Calculated properties

Compound & System & Theory & Remark & Result \\
\hline
Si–O bond rupture in SiF3-OH on reaction with H3PO4 in aqueous medium & microsolvated by 3 extra waters, 1 mol/L etchant, associative route & LC-ωPBE-D3(BJ)/SMD//B3LYP-D4 & this method missed its lab check; rough, as its top isn't a saddle & Gibbs energy barrier at 25 °C (largest rise from the reactants or any minimum reached first) 45.9 kJ/mol; log10 of the Eyring rate per bond in s⁻¹ (25 °C, 1 mol/L of etchant) 4.8 \\
the aqueous oxidation of the Si-Si bond of SiH2F-SiH3 (a cluster model of silicon) by H2O2 with NH3 & 3 further explicit waters, etchant at 1 mol/L, its parts already together, multistep oxidation & ωB97M-V/C-PCM//B3LYP-D4 & this method missed its lab check & Gibbs energy barrier at 25 °C (largest rise from the reactants or any minimum reached first) 39.9 kJ/mol; log10 of the Eyring rate per bond in s⁻¹ (25 °C, 1 mol/L of preassociated etchant) 5.8 \\
Hf–O scission reaction between HCl and a water-solvated hafnium silicate cluster (HfF3-OSi(OH)3) & with 3 extra explicit solvent waters and 1 molar etchant (already assembled), an alternative to the lowest-lying pathway found, new ligand first attaches to the metal center & r2SCAN-D4/SMD//B3LYP-D4 & this method missed its lab check; the metal has fewer neighbors than in many solids, so may react far more easily than its film; the metal may hold too few waters; ωB97M-V's barriers on metals are below measured ones; forms with a further bridge, which can be much lower, were left out & Gibbs energy barrier at 25 °C (largest rise from the reactants or any minimum reached first) 46.4 kJ/mol \\
silicon nitride wet-etch step in which H2O cleaves the Si-N bond of the model cluster Si(NH2)3-NH2 in aqueous solution & associative reaction in pure water with 6 more waters included explicitly & ωB97M-V/SMD//B3LYP-D4 & this method missed its lab check; ωB97M-V's Si-N barriers are far below those from measured etch rates & Gibbs energy barrier at 25 °C (largest rise from the reactants or any minimum reached first) 71.0 kJ/mol; log10 of the Eyring rate per bond in s⁻¹ (25 °C, in pure water) 0.4 \\
the aqueous cleavage of the Sn-O bond of Sn(OH)3-OSn(OH)3 (a cluster model of SnO2) by H2O2 (keeping its O-O bond) & 3 further explicit waters, etchant at 1 mol/L, an alternative to the lowest path found, a path on which the metal first binds the new group & r2SCAN-D4/SMD//B3LYP-D4 & this method missed its lab check; rough, as a constrained structure stands in for a saddle; the metal has fewer neighbors than in many solids, so may react far more easily than its film; the metal may hold too few waters; ωB97M-V's barriers on metals are below measured ones; forms with a further bridge, which can be much lower, were left out & Gibbs energy barrier at 25 °C (largest rise from the reactants or any minimum reached first) 45.4 kJ/mol \\
splitting of Ge(OH)3-OSiH3 (model cluster for the oxide of SiGe) at its Ge–O bond with HF2⁻ as the etchant in aqueous medium & microsolvated by 6 extra waters, 1 mol/L etchant, associative route & LC-ωPBE-D3(BJ)/SMD//B3LYP-D4 & this method missed its lab check & Gibbs energy barrier at 25 °C (largest rise from the reactants or any minimum reached first) 43.2 kJ/mol; log10 of the Eyring rate per bond in s⁻¹ (25 °C, 1 mol/L of etchant) 5.2 \\
attack by H2O2, with retention of its O–O bond, that ruptures the Sn–O bond of a Sn(OH)2F-OSn(OH)3 cluster representing SnO2 in aqueous medium & alternative path (not the lowest found) with the incoming ligand adding to the metal first, 3 extra explicit waters, 1 M etchant & r2SCAN-D4/SMD//B3LYP-D4 & this method missed its lab check; the metal has fewer neighbors than in many solids, so may react far more easily than its film; the metal may hold too few waters; ωB97M-V's barriers on metals are below measured ones; forms with a further bridge, which can be much lower, were left out & Gibbs energy barrier at 25 °C (largest rise from the reactants or any minimum reached first) 55.3 kJ/mol \\
aqueous-phase hydrolysis of the Si-O linkage by H3O⁺ in the SiF3-OSi(OH)3 cluster representing SiO2 & microsolvated by 4 extra waters, 1 mol/L etchant, associative route & r2SCAN-D4/SMD//B3LYP-D4 & this method missed its lab check; probably too high, as the hydronium must stay beside the bond & Gibbs energy barrier at 25 °C (largest rise from the reactants or any minimum reached first) 45.1 kJ/mol; log10 of the Eyring rate per bond in s⁻¹ (25 °C, 1 mol/L of etchant) 4.9 \\
the aqueous cleavage of the Ti-O bond of Ti(OH)3-OTi(OH)3 (a cluster model of TiO2) by F⁻ & 1 further explicit water, etchant at 1 mol/L, an alternative to the lowest path found, a path on which the metal first binds the new group & LC-ωPBE-D3(BJ)/SMD//B3LYP-D4 & this method missed its lab check; the metal has fewer neighbors than in many solids, so may react far more easily than its film; the metal may hold too few waters; with so few waters the barrier may be far off; ωB97M-V's barriers on metals are below measured ones; forms with a further bridge, which can be much lower, were left out & Gibbs energy barrier at 25 °C (largest rise from the reactants or any minimum reached first) 51.3 kJ/mol \\
Si etch reaction in which HO2⁻(aq) cleaves the Si-Si bond of the model cluster Si(SiH3)F2-SiH3 and retains its own O-O bond & microsolvated by 3 extra waters, 1 mol/L etchant, associative route & PBE0-D3(BJ)/SMD//B3LYP-D4 & this method missed its lab check; another of the molecules may react from a side branch more easily & Gibbs energy barrier at 25 °C (largest rise from the reactants or any minimum reached first) 60.0 kJ/mol; log10 of the Eyring rate per bond in s⁻¹ (25 °C, 1 mol/L of etchant) 2.3 \\
breaking of the Si–N bond by aqueous H3PO4 plus H3O⁺ in a Si(OSiH3)2(NH2)-NHSiH3 cluster representing silicon oxynitride & associative reaction path, 1 M etchant as a preformed complex, 3 added explicit waters & LC-ωPBE-D3(BJ)/SMD//B3LYP-D4 & this method missed its lab check; probably overstates the barrier, as another protonated group would leave first; ωB97M-V's Si-N barriers are far below those from measured etch rates & Gibbs energy barrier at 25 °C (largest rise from the reactants or any minimum reached first) 23.7 kJ/mol; log10 of the Eyring rate per bond in s⁻¹ (25 °C, 1 mol/L of preassociated etchant) 8.6 \\
the aqueous cleavage of the Si-F bond of Si(SiH3)3-F (a cluster model of silicon after a halogen's etch) by HO2⁻ (keeping its O-O bond) & 3 further explicit waters, etchant at 1 mol/L, associative path & PBE0-D3(BJ)/SMD//B3LYP-D4 & this method missed its lab check; another of the molecules may react from a side branch more easily & Gibbs energy barrier at 25 °C (largest rise from the reactants or any minimum reached first) 39.9 kJ/mol; log10 of the Eyring rate per bond in s⁻¹ (25 °C, 1 mol/L of etchant) 5.8 \\
the aqueous cleavage of the Si-C bond of Si(OSiH3)2(OH)-CH3 (a cluster model of a low-k organosilicate) by H3PO4 & 3 further explicit waters, etchant at 1 mol/L, a second alternative to the lowest path found, dissociative path & ωB97M-V/SMD//B3LYP-D4 & this method missed its lab check; rough, as a constrained structure stands in for a saddle & Gibbs energy barrier at 25 °C (largest rise from the reactants or any minimum reached first) 195.5 kJ/mol \\
breaking of the Si–O bond of SiF2–O by HF accompanied by H3O⁺ in aqueous solution, in the SiF2O(SiH2O) ring representing strained SiO2 & associative reaction path, 1 M etchant as a preformed complex, 3 added explicit waters & ωB97M-V/SMD//B3LYP-D4 & this method missed its lab check; rough, as its top isn't a saddle & Gibbs energy barrier at 25 °C (largest rise from the reactants or any minimum reached first) 33.2 kJ/mol; log10 of the Eyring rate per bond in s⁻¹ (25 °C, 1 mol/L of preassociated etchant) 7.0 \\
the aqueous cleavage of the Si-O bond of Si(OH)2F-OSi(OH)3 (a cluster model of SiO2) by F⁻ & 2 further explicit waters, etchant at 1 mol/L, associative path & DLPNO-CCSD(T)/CBS//B3LYP-D4 plus ωB97M-V/SMD solvation & this method missed its lab check & Gibbs energy barrier at 25 °C (largest rise from the reactants or any minimum reached first) 61.6 kJ/mol; log10 of the Eyring rate per bond in s⁻¹ (25 °C, 1 mol/L of etchant) 2.0 \\
aqueous cleavage of the Si-C bond of Si(OH)2-CH2 in the ring Si(OH)2CH2(SiH2CH2) (a cluster model of SiC or SiCO) by acid hydrolysis with H3O⁺ & reactants plus 3 explicit H2O, etchant conc. 1 M, direct non-adduct route & DLPNO-CCSD(T)/CBS//B3LYP-D4 plus ωB97M-V/SMD solvation & this method missed its lab check; probably too high, as the hydronium must stay beside the bond & Gibbs energy barrier at 25 °C (largest rise from the reactants or any minimum reached first) 122.3 kJ/mol; log10 of the Eyring rate per bond in s⁻¹ (25 °C, 1 mol/L of etchant) -8.6 \\